First-principles data

Calculations on a Mn atom (in C7H9Mn; bonded to 5 C, and to 2 O of the surface) of the adsorbed product of the step O-H* + Mn(EtCp)2 → O-Mn(EtCp)* + EtCpH on α-cristobalite SiO2(101) with 4.9 single silanols per nm² (coverage 0.61 per nm²) with HSE06 ΔSCF on r2SCAN+rVV10 geometries (remark: not checked against measurements; the free molecule's spin state is unsure; the product may have lower forms; less sure, as electrons probably drifted into a level that the hole pulls down; about the mean of a spin-split line; less sure for a transition metal in a compound) yield a core-level Mn 2p3/2 binding-energy shift (relative to Mn bonded to 8 C in gaseous Mn(MeCp)(CO)3) of 0.31 eV.